{"compound": "AlGa3O6", "space_group": "Cm, No. 8", "method": "LAK", "remark": "doubtful: it includes the strain energy of another functional's geometry", "formation energy [eV atom⁻¹]": -2.5}
{"compound": "hexagonal-diamond Ge", "space_group": "P63/mmc, No. 194", "system": "(0001) surface plane, 6.6 Å film with H-terminated surfaces", "method": "DFT (PBEsol)", "VBM depth below vacuum [eV]": 4.5}
{"compound": "Pb4S2SeTe", "space_group": "R3m", "system": "neutral S vacancy (site 2 of 2), under -2% of biaxial strain in the (0001) plane, 32-atom cell", "method": "DFT (PBE)", "mean outward relaxation of the nearest neighbours around the defect [angstrom]": -0.040, "maximum host-atom displacement [angstrom]": 0.105}
{"compound": "MgO", "system": "(110) film, about 10 Å thick, with Zn for the outermost Mg", "method": "DFT (PBE)", "VBM depth below vacuum [eV]": 5.6}